First-principles data

At the G0W0@r²SCAN, with spin-orbit coupling where it matters, at 300 K level, PtZnNa₂O₄ (space group P2/m) shows an n-type DOS effective mass m_d* at the G₀W₀ level of 0.63 m_0. According to G0W0@r²SCAN, with spin-orbit coupling where it matters, at 300 K, ZnSiAsP (space group I2₁2₁2₁) has an n-type DOS effective mass m_d* at the G₀W₀ level of 0.70 m_0. According to G0W0@r²SCAN, with spin-orbit coupling where it matters, at 300 K, Nb₂Ca₄O₉ (space group P2₁/c) has an n-type DOS effective mass m_d* at the G₀W₀ level of 1.31 m_0. At the G0W0@r²SCAN, with spin-orbit coupling where it matters, at 300 K level, ordered Ba₀.₅Sr₀.₅ZrO₃ (space group Cmmm) shows an n-type DOS effective mass m_d* at the G₀W₀ level of 0.67 m_0. At the G0W0@r²SCAN, with spin-orbit coupling where it matters, at 300 K level, ordered Cd₀.₅Zn₀.₅GeP₂ (space group I4̄) shows an n-type DOS effective mass m_d* at the G₀W₀ level of 0.48 m_0. At the G0W0@r²SCAN, with spin-orbit coupling where it matters, at 300 K level, ordered Ba₀.₅Sr₀.₅Hf₀.₅Zr₀.₅O₃ (space group F4̄3m) shows an n-type DOS effective mass m_d* at the G₀W₀ level of 0.88 m_0. According to G0W0@r²SCAN, with spin-orbit coupling where it matters, at 300 K, Bi₂SeS₂ (space group R3̄m) (start: r²SCAN, carriers: electrons) has an n-type DOS effective mass m_d* at the G₀W₀ level of 0.25 m_0. According to G0W0@r²SCAN, with spin-orbit coupling where it matters, at 300 K, SnZrS₃ (space group Pnma) has an n-type DOS effective mass m_d* at the G₀W₀ level of 1.90 m_0. According to G0W0@r²SCAN, with spin-orbit coupling where it matters, at 300 K, HgAg₂SiSe₂S₂ (space group C2) has an n-type DOS effective mass m_d* at the G₀W₀ level of 0.18 m_0. According to G0W0@r²SCAN, with spin-orbit coupling where it matters, at 300 K, ScInTe3 (space group Cmc21) (start: r²SCAN, carriers: electrons) has an n-type DOS effective mass m_d* at the G₀W₀ level of 2.12 m_0. According to G0W0@r²SCAN, with spin-orbit coupling where it matters, at 300 K, InZnAgSe₃ (space group I4̄2d) (start: r²SCAN, carriers: electrons) has an n-type DOS effective mass m_d* at the G₀W₀ level of 0.11 m_0. At the G0W0@r²SCAN, with spin-orbit coupling where it matters, at 300 K level, Ag2ZnSiS4 (space group Pc) shows an n-type DOS effective mass m_d* at the G₀W₀ level of 0.21 m_0. At the G0W0@r²SCAN, with spin-orbit coupling where it matters, at 300 K level, chalcopyrite-type zinc silicon diphosphide shows an n-type DOS effective mass m_d* at the G₀W₀ level of 0.46 m_0. At the G0W0@r²SCAN, with spin-orbit coupling where it matters, at 300 K level, Ag₂RbAsO₄ (space group I4̄2m) shows an n-type DOS effective mass m_d* at the G₀W₀ level of 0.29 m_0. According to G0W0@r²SCAN, with spin-orbit coupling where it matters, at 300 K, galena (lead monosulfide) has an n-type DOS effective mass m_d* at the G₀W₀ level of 0.26 m_0. At the G0W0@r²SCAN, with spin-orbit coupling where it matters, at 300 K level, tetragonal lead(II) titanate (space group P4mm) shows an n-type DOS effective mass m_d* at the G₀W₀ level of 2.59 m_0. At the G0W0@r²SCAN, with spin-orbit coupling where it matters, at 300 K level, HgAg₂GeSeS₃ (space group Cm) shows an n-type DOS effective mass m_d* at the G₀W₀ level of 0.13 m_0. At the G0W0@r²SCAN, with spin-orbit coupling where it matters, at 300 K level, chalcopyrite AgGaSe2 (space group I-42d) shows an n-type DOS effective mass m_d* at the G₀W₀ level of 0.12 m_0. At the G0W0@r²SCAN, with spin-orbit coupling where it matters, at 300 K level, Ti₃Ca₂O₈ (space group C2/m) shows an n-type DOS effective mass m_d* at the G₀W₀ level of 2.79 m_0. According to G0W0@r²SCAN, with spin-orbit coupling where it matters, at 300 K, schiavinatoite (NbBO₄) has an n-type DOS effective mass m_d* at the G₀W₀ level of 9.76 m_0.